Calculated properties

With DFT (r2SCAN), we obtain for SrGaSn (P63/mmc) a net magnetic moment of 0.00 μB/atom.
With r²SCAN+rVV10, we obtain for Mg5ZnN4 (Pmmn) a net magnetic moment of 0.00 μB/atom.
With DFT (r2SCAN), we obtain for Co21Al2B6 (Fm-3m) a net magnetic moment of 0.90 μB/atom.
Calculations on CrB-type YCo (Cmcm) with DFT (r2SCAN) yield a net magnetic moment of 0.00 μB/atom. Experiment gives YCo (amorphous) a saturation moment per atom of 0.3 μB (film, 4.2 K).
Calculations on NaCuGe (I4/mmm) with DFT (r2SCAN) yield a net magnetic moment of 0.00 μB/atom.
Calculations on Sr3Al2P4 (C2/c) with r²SCAN+rVV10 yield a net magnetic moment of 0.00 μB/atom.
Calculations on Al8As7P (F-43m) with r²SCAN+rVV10 yield a net magnetic moment of 0.00 μB/atom.
With DFT (r2SCAN), we obtain for TiTaSi4 (Amm2) a net magnetic moment of 0.00 μB/atom.
With DFT (r2SCAN), we obtain for BaRhBi2 (Cmcm) a net magnetic moment of 0.00 μB/atom.
With r²SCAN+rVV10, we obtain for K2MnBr5 (Cmcm) a net magnetic moment of 0.00 μB/atom.
Calculations on PtAsP (P213) with r²SCAN+rVV10 yield a net magnetic moment of 0.00 μB/atom.
With r²SCAN+rVV10, we obtain for Rb2LiScCl6 (Fm-3m) a net magnetic moment of 0.00 μB/atom.
With DFT (r2SCAN), we obtain for Y2HfO5 (Pnma) a net magnetic moment of 0.00 μB/atom.
Calculations on AcCuOS (P4/nmm) with DFT (r2SCAN) yield a net magnetic moment of 0.00 μB/atom.
Calculations on ScHf2N2 (Immm) with DFT (r2SCAN) yield a net magnetic moment of 0.00 μB/atom.
Calculations on olivine-type Mg2SiSe4 with hybrid DFT (HSE06) yield a net magnetic moment of 0.00 μB/atom.
With r²SCAN+rVV10, we obtain for BiZn2VO6 (Pnma) a net magnetic moment of 0.00 μB/atom.
With hybrid DFT (HSE06), we obtain for GePN3 (Cc) a net magnetic moment of 0.00 μB/atom.
With DFT (r2SCAN), we obtain for LaSb3O9 (Cmcm) a net magnetic moment of 0.00 μB/atom.
Calculations on Ni2MnSi (Fm-3m) with DFT (r2SCAN) yield a net magnetic moment of 1.07 μB/atom.
With DFT (r2SCAN), we obtain for Sc3Ni2Zn3 (P-62m) a net magnetic moment of 0.00 μB/atom.
With r²SCAN+rVV10, we obtain for Hf2Te3 (R-3) a net magnetic moment of 0.00 μB/atom.
Calculations on Sr3Cu4Sb4 (C2/m) with DFT (r2SCAN) yield a net magnetic moment of 0.00 μB/atom.
Calculations on BaTaS3 (P63/mmc) with DFT (r2SCAN) yield a net magnetic moment of 0.00 μB/atom.